Simulation summary

r2SCAN meta-GGA run on Al13Hf2Ti5 in Pmmm finished: atomic volume = 16.3 Å^3/atom
HSE06 defect energies in mass-action equilibrium run on (Mg, Ag)-codoped CuAlO2 (10^20.3 and 10^16 cm⁻³, respectively) grown with copper share 0.9 and anion share 1 at 1000 °C (remark: in holes, at the solubility limit) finished: doping limit in cm⁻³ (log10) = 17.16
DFT (PBEsol) run on ReSi6W2 in Immm finished: theoretical density = 10.07 g/cc, N(EF) = 0.24 per eV per atom
r2SCAN meta-GGA run on SnY2 in P6_3/mmc finished: theoretical density = 5.92 g/cc, energy above the lowest-energy combination of other phases = 106 meV per atom, E_coh per atom = 4.50 eV/atom, N(EF) = 0.56 per eV per atom
DFT (PBE) run on BaCu2 in P6/mmm, (0001) surface finished: workfunction = 1.95 eV
r2SCAN meta-GGA run on Lu3Y2Pt2In in Cmcm finished: formation energy from the elements = -0.85 eV/atom
an independent-particle absorption spectrum (r²SCAN+rVV10, shifted to HSE06's gap) run on BiCl6LiMg in R3, gap: HSE06, wavelength: 589, thickness: 500 finished: Vd = 23.7
r2SCAN meta-GGA run on Hf4Sc2Si3 in I4/mcm finished: largest atomic magnetic moment = 0.13 μ_B, net magnetization = 0.04 T, absolute spin polarisation at the Fermi level = 8 %, energy change from FM to the most stable non-FM ordering = 3 meV per magnetic atom